Simulation summary

LDA predicts that strontium- and titanium-codoped wurtzite GaN, with 4.17% and 4.17% of cation sites occupied, respectively (stress-free, Ga44Sr2Ti2N48 SQS supercell, one configuration, monodomain) (remark: the same calculation in r2SCAN+rVV10 missed its lab check) has a piezoelectric constant d33 of 3.5 pm/V, a piezoelectric constant d31 of -1.7 pm/V, a piezoelectric constant d15 of -3.8 pm/V and a piezoelectric constant d33,f of a clamped film (along c) of 2.48 pm/V.

scalar-relativistic r²SCAN predicts that a single gas-phase pair of neutral Kr and Rb atoms (best candidate found for the electronic ground state) has a highest occupied orbital energy (1.3 Å apart) of -2.58 eV, a highest occupied orbital energy (1.4 Å apart) of -3.13 eV, a highest occupied orbital energy (1.5 Å apart) of -3.05 eV, a highest occupied orbital energy (1.6 Å apart) of -2.78 eV, a highest occupied orbital energy (1.8 Å apart) of -2.46 eV and a highest occupied orbital energy (2 Å apart) of -2.35 eV.

ωB97M-V/SMD//B3LYP-D4 with no outer waters gives aqueous [Cu(C3H6NO2)(H2O)] (T-shaped, singlet, ligand bound by 1 amine N and 1 carboxyl O; ligand, in any protonation state: β-alaninate) an intrinsic atomic orbital charge on Cu of 0.71 e, an intrinsic atomic orbital charge on the β-alaninate ligand of -0.81 e, an intrinsic atomic orbital charge on the water ligand of 0.10 e and an intrinsic atomic orbital charge on the most positive H of 0.440 e.

RPBE gives C in Fd-3m (in compression along [111], other stresses relaxed) a true compressive stress (at 0.8% compressive strain) of 9.35 GPa, a true compressive stress (at 2% compressive strain) of 24.3 GPa, a true compressive stress (at 4% compressive strain) of 51.4 GPa, a true compressive stress (at 6% compressive strain) of 81.4 GPa, a true compressive stress (at 8% compressive strain) of 114.2 GPa and a true compressive stress (at 10% compressive strain) of 149.7 GPa.

PBE0-D3(BJ)//ωB97X-D3(BJ) gives the gas-phase ion-pair formation e⁻ + Mo(PhEt)(CO)3 → Mo(CO)3⁻ + PhEt⁺ + e⁻ (PhEt: ethylbenzene) (remark: not checked against measurements) a thermochemical threshold energy at 0 K of 9.92 eV.

PBEsol gives randomly distributed substitutional Al on Ir sites in IrAl in Pm-3m, cubic (c = 2.8/100 per lattice site, or 6% relative to Ir sites only) a density of states at the Fermi level of 0.27 states/(eV atom).

PBEsol predicts that the band of the symmetric Sn-H stretch of SnH3 bonded to Ge (one mode per cell) at the reacting site after the step SnH4(g) → SnH3* + H* (at the two atoms of one dimer (bare Ge and bare Ge)) on (2×1) Si(001) with H termination everywhere else (A_cell = 2.4 nm²) (remark: not checked against measurements; the product may have lower forms; rough, from few k-points) has an infrared intensity (per cell, summed over both in-plane directions) of 95 km/mol.

ωB97M-V//PBE0-D3(BJ) gives the gas-phase reaction TaO(NMe2)3 → Ta(O)H(NMe2)2 + MeN=CH2 (remark: not checked against measurements) a reaction enthalpy at 298 K of 183.0 kJ/mol, a Gibbs energy of reaction at 298 K and 1 bar of 130 kJ/mol, a Gibbs energy of reaction at 500 K and 1 bar of 93 kJ/mol and a Gibbs energy of reaction at 700 K and 1 bar of 55 kJ/mol.

HSE06 on r²SCAN geometries predicts that a Zn atom (bonded to 4 O; 2.88 Å from the defect) at interstitial H (charge +1; as a hydroxyl; nearest metals In at 2.6 Å, In at 2.7 Å, In at 2.7 Å, Zn at 2.9 Å and Ga at 3.0 Å) in amorphous In-Ga-Zn oxide (In:Ga:Zn = 3:1:2) (remark: such values missed their lab check; a learned potential made the glass; the structure isn't a minimum in HSE06) has a quadrupole coupling C_Q of ⁶⁷Zn of 22.4 MHz.

r2SCAN predicts that Ta incorporated on the Dy sublattice in cubic dysprosium oxide (Wyckoff position 24d, coordinated by 6 O at an average distance of 2.28 Å) has a Bader charge of the Ta atom (defect charge +2) of 2.99 e, a Bader charge of the Ta atom (defect charge +1) of 2.58 e, a Bader charge of the Ta atom (defect charge 0) of 2.05 e and a Bader charge of the Ta atom (defect charge -1) of 1.62 e.

LAK on r²SCAN geometries gives InP (F-43m) with Bi on 1.56% of the P sites (3.1×10²⁰ cm⁻³) (periodic array of neutral dopants, at the undoped r2SCAN+rVV10 lattice, no spin-orbit coupling) (remark: not checked against measurements) a shift on doping of the lowest level into which the valence band edge splits of -0.240 eV, a spectral weight of the lowest level into which the valence band edge splits of 22 %, a shift on doping of the second-lowest level into which the valence band edge splits of 0.110 eV and a spectral weight of the second-lowest level into which the valence band edge splits of 76 %.

RPBE gives a Ti vacancy defect in rock-salt titanium nitride (remark: not checked against measurements) an isotropic principal value of the elastic dipole (positive if it expands the crystal) of -5.3 eV.

rev-vdW-DF2 predicts that the band of the O-H stretch of weakly hydrogen-bonded OH bonded to Si (2 modes per cell) at the reacting site before the step O-H* + SiMe3Cl → O-SiMe2Cl* + CH4 on α-cristobalite SiO2(101) surface with 4.9 single silanol groups per nm² (A_cell = 1.6 nm²) (remark: not checked against measurements) has an infrared intensity (per cell, field normal to the surface) of 34 km/mol.

PBE0-D3(BJ) on r²SCAN+rVV10 geometries gives the reaction Si-CH3 + CH3OH → Si-OCH3 + CH4 of one molecule with one Si-CH3 bond in amorphous SiCN:H with a hydrogen content of 39 at.% (simulation cell Si36N22C28H54) (one bond chosen as representative, 1.86 Å long, coordination 3 N + 1 C at the attacked Si and 3 H + 1 Si at the leaving C, angles to the bond at that C 109°, 112°, 113°) (remark: the glass is a bond-switching model) a calculated gap of the cell at Γ (before the molecule comes) of 5.49 eV, a calculated gap of the cell at Γ (with the molecule beside it, before it reacts) of 5.52 eV, a calculated gap of the cell at Γ (at the transition state) of 5.50 eV and a calculated gap of the cell at Γ (in the product) of 5.53 eV.

optB88-vdW//rev-vdW-DF2 predicts that atomic carbon adsorbed on Si-terminated TaSi2(10-12) (remark: the same calculation in rev-vdW-DF2 missed its lab check; the surface itself rearranges) has a formation energy (against CH4(g) and H2(g)) of 1.81 eV.

r²SCAN+rVV10 predicts that monoclinic HfO2 (P21/c) (film constrained in plane to the (011) net of the polar phase, biaxially strained by -1%, in its own energetically favored orientation) has a density of 9.901 g/cm³ and an effective polar phonon frequency of 305 cm-1.

optB88-vdW//rev-vdW-DF2 predicts that the reaction Mo(C6H6)(CO)3* → Mo(CO)3* + C6H6* on Mo(110) precovered with 11.4 O per nm² (1.75 nm² cell) (remark: the same calculation in rev-vdW-DF2 missed its lab check on clean surfaces' barriers; the layer has a lower arrangement that the search missed; the surface itself rearranges; the layer rearranges into a higher form than its reference, and a lower one may exist; only an estimate, as no saddle converged) has an energy of the transition state relative to the gas-phase reactant of 0.59 eV.

r²SCAN+rVV10 predicts that isolated Fe atom on substrate-free 1H-WS2 single layer with two side-by-side through-thickness S divacancies (adsorbed state, 77-atom supercell of the sheet) has a highest filled level relative to the vacuum (on the atom's side) of -5.23 eV and a lowest empty level relative to the vacuum (on the atom's side) of -4.73 eV.

ωB97X-D3(BJ) predicts that the gas-phase oxidative addition Ir(C2H4)Cp + SiH2Cl2 → Ir(SiH2Cl)(C2H4)CpCl has a Hirshfeld charge on the Ir in the first reactant of 0.16 e, a Si-Cl distance (reacting bond in the second reactant) of 2.04 Å, a Si-Cl Mayer bond order (reacting bond in the second reactant) of 1.18 and a Hirshfeld charge on the Si in the second reactant of 0.35 e.

optB88-vdW//rev-vdW-DF2 gives Ni(CH3N(CH3)CHCH(CH3)O) adsorbed on Si-terminated NiSi2(111) (remark: the same calculation in rev-vdW-DF2 missed its lab check) a formation energy (against Ni(s), CH4(g), H2O(g), NH3(g) and H2(g)) of 2.81 eV.

ωB97X-D3(BJ) predicts that gaseous InH2(OEt)⁺ (doublet, cation of: ethoxodihydridoindium) has a In-H distance (center to ligand) of 1.669 Å, a In-O distance of 2.254 Å, a H-In-H angle of 161 degrees and a H-In-O angle of 100 degrees.

ωB97M-V//ωB97X-D3(BJ) gives gaseous Mo(NtBu)(NMe2)2 (name: (tert-butylimido)bis(dimethylamido)molybdenum) (remark: a ground state's spin is unsure) an electronic energy of the triplet relative to the singlet of 0.14 eV.

HSE06 predicts that F on O's site in amorphous In2O3 (at an O site originally bonded to In at 2.10 Å, In at 2.18 Å, In at 2.21 Å, In at 2.22 Å, Fermi level at the conduction band minimum, against ½F2 and ½O2) (remark: a learned potential made the glass; not checked against measurements; one site in one model; in a larger cell the conduction band may take its electrons; includes a lasting rearrangement of the glass) has a formation energy (charge -1) of 0.75 eV.

r²SCAN+rVV10 gives the etch step (*Ge)2GeF2 + H(g) → (*Ge)GeHF2 + *Ge• (H• breaking the Ge-Ge back bond; once the site has reacted with 1 F2) on Si0.5Ge0.5(100)-(2×1) with its dimer atoms each bearing one F (A = 1.22 nm² per surface cell) (remark: its electronic state is in doubt; one random arrangement of the alloy) a length of the new Ge-H bond in the product of 1.52 Å.

r2SCAN gives a Zn atom (bonded to 4 O; 3.61 Å from the defect) at an O vacancy holding one H (charge -1; as H on metal; the missing O was bonded to 3 In; nearest metals In at 2.1 Å, In at 2.1 Å, In at 2.2 Å, Ga at 3.3 Å and In at 3.3 Å) in amorphous In-Ga-Zn-O (In:Ga:Zn = 2:1:2) (remark: not checked against measurements; a learned potential made the glass; metals trap two of the electrons, and in HSE06 such forms are almost never as stable as charge +1; without the cell's charged background, about 0.2 eV higher per unit of positive charge; with the core hole its sign may differ) an initial-state Zn 1s binding-energy shift (relative to its element's mean in the defect-free film) of -0.13 eV and an initial-state Zn 1s binding-energy shift (relative to the same atom without the defect) of 0.02 eV.

r²SCAN-D4//ωB97X-D3(BJ) predicts that the gas-phase dissociative ionization e⁻ + EtC≡CEt → CH3CH2CCCH2 + CH3⁺ + 2 e⁻ (parent molecule: 3-hexyne) has a thermochemical threshold energy at 0 K of 12.95 eV.

PBE0-D3(BJ) gives gaseous Ba(thd)2 (thd: 2,2,6,6-tetramethyl-3,5-heptanedionato) a dipole moment of 0.07 D, a HOMO energy of -6.22 eV, a calculated HOMO-LUMO gap of 5.18 eV, a zero-point energy of 1475.8 kJ/mol, a standard entropy at 298 K of 861 J/(mol K) and a harmonic wavenumber of the strongest infrared band of 1634 cm-1.

rev-vdW-DF2 predicts that atomic Cl on the Al-terminated θ-CuAl2(001) surface (1.4 Cl/nm², most stable site) has a largest displacement of a host atom of 0.43 Å and a strain energy of the host lattice of 0.14 eV.

ωB97X-D3(BJ) gives gaseous WFCl2 (name: dichlorofluorotungsten) a Hirshfeld charge on the W atom of 0.51 e, a Hirshfeld charge on the F atom of -0.21 e, a Hirshfeld charge on each Cl atom of -0.15 e, a Hirshfeld spin population on the W atom of 2.67, a Hirshfeld spin population on the F atom of 0.09 and a Hirshfeld spin population on each Cl atom of 0.12.

optB88-vdW//rev-vdW-DF2 predicts that dissociation of adsorbed AlH(CH3)I into adsorbed Al(CH3)I and an adsorbed H atom on Al-terminated γ-TiAl(110) (remark: this method puts whole depositions too far uphill) has a reaction energy (each species adsorbed separately) of -0.45 eV.

ωB97X-D3(BJ) gives gaseous W(HCOO)Cl4 a dipole moment of 1.97 D.

transition-state theory on r²SCAN+rVV10 predicts that the reaction Ru(EtCp)(dmpd) → C14H19Ru* + H* (by C-H scission; Ru(EtCp)(dmpd) = (2,4-dimethylpentadienyl)(ethylcyclopentadienyl)ruthenium) at a full inhibitor layer of trimethoxy(propyl)silane (bound by Si(nPr)(OMe)3 → SiC6H15O3* + ½ H2; 1.9 per nm²), less one molecule per cell, on clean Ru(0001) surface (10 Pa gas pressure, 1.57 nm² cell) (remark: not checked against measurements; assumes that the H is carried off; with estimated vibrations) has a log10 of the net rate per site in s⁻¹, ignoring competing reactions (150 °C) of 4.2, a log10 of the net rate per site in s⁻¹, ignoring competing reactions (250 °C) of 4.1 and a log10 of the net rate per site in s⁻¹, ignoring competing reactions (350 °C) of 4.1.